DFT results

r²SCAN run on rock-salt zirconium monoboride finished: volume = 15 Å³ per atom
Boltzmann equation in r2SCAN+rVV10 run on cubic AgAl5S8 (F-43m, No. 216) finished: ratio of the best direction's lattice thermal conductivity to the worst's at 300 K by the Boltzmann equation in r2SCAN = 1.00, lattice thermal conductivity in its worst direction at 300 K by the Boltzmann equation in r2SCAN = 3.44 W/(m K), mean width of the phonons, as a share of their frequency, in r2SCAN with dispersion forces at 300 K = 2.1 %, mean lattice thermal conductivity at 300 K by the Boltzmann equation in r2SCAN = 3.44 W/(m K)
r2SCAN, with independent particles run on L21 Cu2TiAl finished: film's extinction coefficient k at 365 nm = 1.67, film's refractive index n at 365 nm = 3.43
r²SCAN run on tetragonal Ag2CuSbSe4 (I-4, No. 82) finished: width of the hyperbolic range of photon energy = 0.00 eV, chroma C* = 8, lightness L* = 59, redness a* = 2, yellowness b* = -8, share of sunlight that a flat surface absorbs = 68 %
r²SCAN run on orthorhombic Sr2Pd4In3 (Cmce, No. 64) finished: density = 7.97 g/cm³, energy above competing phases = 30 meV/atom, cohesive energy = 3.71 eV/atom, states at Fermi level = 0.43 per eV per atom
r²SCAN run on monoclinic Pd13Te2 (C2/m, No. 12), (20-3) surface finished: work function = 5.0 eV
r²SCAN run on hexagonal Na2Co12Si7 (P-6, No. 174) finished: bulk modulus = 154 GPa
r²SCAN run on orthorhombic La3GaO6 (Cmc2_1, No. 36) finished: electronic permittivity by r2SCAN = 4.02
AMSET without the carriers' screening of phonons (r2SCAN's bands fitted to HSE06's, with spin-orbit coupling) run on Cu2ZnGeTeS3 (P1), temperature: 600, bands: hse06, carriers: electrons, doping: 19 finished: mobility of electrons at 600 K by AMSET = 159 cm²/(V s), mobility of electrons at 600 K by AMSET along the second-best axis = 156 cm²/(V s), share of polar phonons in the pure crystal's scattering of electrons at 600 K = 89 %, rate at which polar phonons scatter electrons in the pure crystal at 600 K = 33.7 per ps, mobility with 10¹⁹ electrons per cm³ at 600 K by AMSET = 98 cm²/(V s), conductivity with 10¹⁹ electrons per cm³ at 600 K by AMSET = 157 S/cm
r²SCAN run on tetragonal tricobalt phosphide (Co3P) (I-4, No. 82) finished: density = 8.11 g/cm³, energy above competing phases = 84 meV/atom, cohesive energy = 4.65 eV/atom, states at Fermi level = 0.56 per eV per atom
the Boltzmann equation for a metal (r2SCAN, scaled by Ziman's formula, with PBEsol's spin-orbit correction) run on Sn3Te4 (R-3m), spin-orbit: if heavy finished: phonon-limited resistivity at 77 K by Ziman's formula in r2SCAN, with any correction for spin-orbit coupling = 22.24 μΩ cm
r²SCAN run on monoclinic Mg2Sn2As3P (C2, No. 5) finished: density = 4.18 g/cm³, energy above competing phases = 2 meV/atom, cohesive energy = 3.14 eV/atom
perturbation theory (r2SCAN) run on half-Heusler hafnium nickel tin (F-43m, No. 216) finished: electronic permittivity, as AMSET was given it = 18.4
r2SCAN with independent particles and HSE06's gap, at 589 nm run on orthorhombic Al2GeO4 (Ama2, No. 40), gap: HSE06, wavelength: 589, thickness: 500 finished: refractive index at 589 nm, if that lies below the direct gap = 1.782, birefringence at 589 nm, if that lies below the direct gap = 0.103
HSE run on PbHfS3 (Pnma) finished: calculated band gap = 2.2 eV
r2SCAN+rVV10 run on orthorhombic MgPdAl (Pnma, No. 62) finished: spin polarisation of the current, negative for the minority spin = 0.00 %, root-mean-square Fermi velocity = 7.81 10⁵ m/s, lowest plasma frequency of any direction = 4.70 eV, resistivity times mean free path = 13.1 10⁻¹⁶ Ω m², resistivity times mean free path, along the best axis = 9.5 10⁻¹⁶ Ω m², resistivity times mean free path, along the worst axis = 18.3 10⁻¹⁶ Ω m²
r²SCAN run on orthorhombic La2Pt4Cu3 (Cmce, No. 64) finished: shear modulus = 37 GPa, Young's modulus = 102 GPa
r2SCAN, quasi-harmonic to first order run on rhombohedral ScInF6 (R-3, No. 148) finished: mean linear thermal expansion at 300 K by r2SCAN = 38.8 10⁻⁶/K, mean Grüneisen parameter at 300 K by r2SCAN = 0.44, thermal pressure coefficient at 300 K by r2SCAN = 0.98 MPa/K, thermal expansion along a at 300 K by r2SCAN = 66.1 10⁻⁶/K, thermal expansion along b at 300 K by r2SCAN = 66.1 10⁻⁶/K, thermal expansion along c at 300 K by r2SCAN = -15.7 10⁻⁶/K
GGA-PBEsol run on orthorhombic SrNiIn4 (Cmcm, No. 63), (100) surface, spin-paired calculation finished: work function = 3.8 eV
the Boltzmann equation for a metal (on r2SCAN's electron-phonon coupling, with PBEsol's spin-orbit correction) run on orthorhombic Pd3Pb2Sb (Cmc2_1, No. 36) finished: mean free path of electrons at 300 K in r2SCAN, with any correction for spin-orbit coupling = 5.8 nm, phonon-limited resistivity at 300 K = 44.61 μΩ cm, resistivity at 300 K of a square wire 8 nm wide in r2SCAN, with any correction for spin-orbit coupling = 72.1 μΩ cm, Drude lifetime of the electrons at 300 K in r2SCAN, with any correction for spin-orbit coupling = 7.9 fs, ratio of the highest to the lowest resistivity by direction in r2SCAN, with any correction for spin-orbit coupling = 1.18, phonon-limited resistivity at 300 K along the best direction in r2SCAN, with any correction for spin-orbit coupling = 40.93 μΩ cm
GGA-PBEsol run on trigonal Ti3NbIn2N2 (P3m1, No. 156) finished: volume = 14 Å³ per atom
r2SCAN+rVV10 run on HgVO3 (P-1) finished: magnetic moment = 0.0 μB per atom
r²SCAN run on orthorhombic Y2Pt (Pnma, No. 62), (112) surface finished: surface energy = 1.2 J/m²
r²SCAN run on monoclinic AgZnGaSe3 (Cm, No. 8), (010) surface finished: ionization energy = 5.8 eV